DFT results

A pair made of an aluminum atom occupying a silicon lattice site and an oxygen monovacancy (Al_Si–V_O) in zircon (ZrSiO₄) (charge 0, spin 1/2, about Cs symmetry, nucleus: Si with 4 O at 1.63 to 1.65 Å, 5.51 Å from the atom with the most spin) was studied in DD-PBE0 on HSE06 geometries, where its net spin on the atom (in its Voronoi cell) equals 0.004 electrons.